C₂TaV (P4mm, No. 99), neutral vanadium antisite on the Ta site (site 2 of 3), supercell of 48 atoms / r²SCAN+rVV10+SOC / electronic density of states near the Fermi level (within about 0.4 eV) 0.440 states/eV per atom
La3ZnO6 (Cmc21), neutral La vacancy (site 1 of 2), 40-atom cell / r2SCAN meta-GGA / electronic density of states near the Fermi level (within about 0.4 eV) 0.892 states/eV per atom